Calculated properties

In2P2S2Te5Se (space group P1), +1% uniaxial strain along [010], other dimensions held by HSE06 → calculated smallest direct gap 1.455 eV
CuAl2-type RhZr2 by GGA-PBEsol → lowest optical phonon at the zone centre (negative if imaginary) 89.92 cm⁻¹
Mg2C3 (space group C2/m, No. 12), +3.6% [001] uniaxial strain by LDA (remark: without LO-TO splitting) → highest zone-center phonon frequency 1748 cm-1
Na2ZnGeSeS3 (space group Cm, No. 8), constrained to the Na2ZnSnSeS3 lattice by GGA-PBEsol → lowest optical phonon at the zone centre (negative if imaginary) 68.38 cm⁻¹